Li19Cu2Zn3Si8 [R3m, #160] was studied in r2SCAN, for the best-conducting or the mean polarisation (remark: above a zero of ε1 at 1.29 eV that is too damped to count), where its lowest plasmon resonance energy (max-conductivity or avg. polarization) equals 14.40 eV.
Within r2SCAN+rVV10, for the best-conducting or the mean polarisation, CaLa3Te4 [Pm-3m, #221] (remark: above a zero of ε1 at 1.67 eV that is too damped to count) is found to have a lowest plasmon resonance energy (max-conductivity or avg. polarization) of 10.09 eV.
MgHf3S6 [I41/amd, #141] was studied in r2SCAN+rVV10, for the best-conducting or the mean polarisation (remark: above a zero of ε1 at 1.51 eV that is too damped to count), where its lowest plasmon resonance energy (max-conductivity or avg. polarization) equals 19.81 eV.
Within r2SCAN, for the best-conducting or the mean polarisation, Ti5Ge2N8 [R-3m, #166] is found to have a lowest plasmon resonance energy (max-conductivity or avg. polarization) of 1.98 eV.
Within r2SCAN, for the best-conducting or the mean polarisation, Li2MgGa [R-3m] (remark: above a zero of ε1 at 1.60 eV that is too damped to count) is found to have a lowest plasmon resonance energy (max-conductivity or avg. polarization) of 11.92 eV.
Within r2SCAN, for the best-conducting or the mean polarisation, LaY3NiTe4 [R3m] (remark: above a zero of ε1 at 1.73 eV that is too damped to count) is found to have a lowest plasmon resonance energy (max-conductivity or avg. polarization) of 16.02 eV.
RuIr3O8 [Immm, #71] was studied in r2SCAN, for the best-conducting or the mean polarisation (remark: above a zero of ε1 at 1.93 eV that is too damped to count), where its lowest plasmon resonance energy (max-conductivity or avg. polarization) equals 8.66 eV.
Within r2SCAN, for the best-conducting or the mean polarisation, SrY5P2S4 [P-3m1] is found to have a lowest plasmon resonance energy (max-conductivity or avg. polarization) of 1.93 eV.
Within r2SCAN, for the best-conducting or the mean polarisation, La2BiHfO4 [P4/mmm] is found to have a lowest plasmon resonance energy (max-conductivity or avg. polarization) of 1.89 eV.
Within r2SCAN+rVV10, for the best-conducting or the mean polarisation, LiLaSnBi [P4/nmm, #129] (remark: above a zero of ε1 at 1.72 eV that is too damped to count) is found to have a lowest plasmon resonance energy (max-conductivity or avg. polarization) of 12.93 eV.
NbSe2 (niobium diselenide) [P63/mmc, #194] was studied in r2SCAN, for the best-conducting or the mean polarisation (remark: above a zero of ε1 at 0.94 eV that is too damped to count), where its lowest plasmon resonance energy (max-conductivity or avg. polarization) equals 21.29 eV.
Within r2SCAN, for the best-conducting or the mean polarisation, Na8PdGa [P4/nmm] is found to have a lowest plasmon resonance energy (max-conductivity or avg. polarization) of 6.21 eV.
Bi9Te [R3m, #160] was studied in r2SCAN+rVV10, for the best-conducting or the mean polarisation, where its lowest plasmon resonance energy (max-conductivity or avg. polarization) equals 13.88 eV.
FeHf4S8 [F-43m, #216] (wavelength: 555, thickness: 200) was studied in r2SCAN+rVV10, for the best-conducting or the mean polarisation (remark: above a zero of ε1 at 1.23 eV that is too damped to count), where its lowest plasmon resonance energy (max-conductivity or avg. polarization) equals 20.16 eV.
Within r2SCAN, for the best-conducting or the mean polarisation, Na2As [P-62m, #189] is found to have a lowest plasmon resonance energy (max-conductivity or avg. polarization) of 3.13 eV.
Within r2SCAN, for the best-conducting or the mean polarisation, B2 MgTl [Pm-3m] is found to have a lowest plasmon resonance energy (max-conductivity or avg. polarization) of 2.22 eV.
Within r2SCAN, for the best-conducting or the mean polarisation, Ni2Al3Ge [Pnma] (remark: above a zero of ε1 at 2.16 eV that is too damped to count) is found to have a lowest plasmon resonance energy (max-conductivity or avg. polarization) of 17.16 eV.
Within r2SCAN, for the best-conducting or the mean polarisation, Ti3Nb3W2O16 [C2, #5] (remark: above a zero of ε1 at 1.32 eV that is too damped to count) is found to have a lowest plasmon resonance energy (max-conductivity or avg. polarization) of 3.49 eV.
Within r2SCAN, for the best-conducting or the mean polarisation, MgCu3 [Pm-3m, #221] is found to have a lowest plasmon resonance energy (max-conductivity or avg. polarization) of 9.91 eV.
Within r2SCAN, for the best-conducting or the mean polarisation, Ca2NiCuH6 [Fm-3m, #225] is found to have a lowest plasmon resonance energy (max-conductivity or avg. polarization) of 1.41 eV.
SrLaNiO4 [I4mm] (wavelength: 555, thickness: 200) was studied in r2SCAN, for the best-conducting or the mean polarisation (remark: above a zero of ε1 at 0.44 eV that is too damped to count), where its lowest plasmon resonance energy (max-conductivity or avg. polarization) equals 22.87 eV.
Within r2SCAN, for the best-conducting or the mean polarisation, Sr4Ni3H12 [Im-3m] is found to have a lowest plasmon resonance energy (max-conductivity or avg. polarization) of 1.96 eV.
Hg2In3 [I4/mmm, #139] was studied in r2SCAN, for the best-conducting or the mean polarisation, where its lowest plasmon resonance energy (max-conductivity or avg. polarization) equals 10.01 eV.
Within r2SCAN+D4, for the best-conducting or the mean polarisation, CdI2-type germanium ditelluride (remark: above a zero of ε1 at 1.95 eV that is too damped to count) is found to have a lowest plasmon resonance energy (max-conductivity or avg. polarization) of 17.64 eV.
CaNd3Te4 [R-3m, #166] was studied in r2SCAN, for the best-conducting or the mean polarisation (remark: above a zero of ε1 at 0.79 eV that is too damped to count), where its lowest plasmon resonance energy (max-conductivity or avg. polarization) equals 14.17 eV.
CaAl3 [P63/mmc, #194] was studied in r2SCAN, for the best-conducting or the mean polarisation, where its lowest plasmon resonance energy (max-conductivity or avg. polarization) equals 13.68 eV.
Within r2SCAN, for the best-conducting or the mean polarisation, La3Al2I4 [P3m1, #156] (remark: above a zero of ε1 at 0.61 eV that is too damped to count) is found to have a lowest plasmon resonance energy (max-conductivity or avg. polarization) of 13.89 eV.
Within r2SCAN, for the best-conducting or the mean polarisation, Ba4SrO4 [I4mm, #107] (remark: above a zero of ε1 at 0.82 eV that is too damped to count) is found to have a lowest plasmon resonance energy (max-conductivity or avg. polarization) of 2.12 eV.
Sr3La2O5 [I4/mmm] was studied in r2SCAN, for the best-conducting or the mean polarisation (remark: above a zero of ε1 at 0.73 eV that is too damped to count), where its lowest plasmon resonance energy (max-conductivity or avg. polarization) equals 2.20 eV.
LuPtSn [F-43m, #216] was studied in r2SCAN, for the best-conducting or the mean polarisation (remark: above a zero of ε1 at 1.60 eV that is too damped to count), where its lowest plasmon resonance energy (max-conductivity or avg. polarization) equals 14.06 eV.
Mn4SbTe4 [I-4, #82] (wavelength: 633, thickness: 10) was studied in r2SCAN, for the best-conducting or the mean polarisation (remark: above a zero of ε1 at 0.15 eV that is too damped to count), where its lowest plasmon resonance energy (max-conductivity or avg. polarization) equals 14.70 eV.
Within r2SCAN, for the best-conducting or the mean polarisation, Pd2CuZn2Ga [Pmc21, #26] (remark: above a zero of ε1 at 3.74 eV that is too damped to count) is found to have a lowest plasmon resonance energy (max-conductivity or avg. polarization) of 13.87 eV.